First-principles data

| crystal | symmetry | functional | cell volume per atom [Å³ per atom] |
|---|---|---|---|
| tetragonal Ni2AuCd | No. 123 | HSE12s | 14.3 |